Calculated properties

AgSn2 in Fm-3m; PBE (remark: doubtful); density of states within about 0.2 eV of the Fermi energy 0.570 states/eV per atom; mean Fermi speed 10.04 10⁵ m/s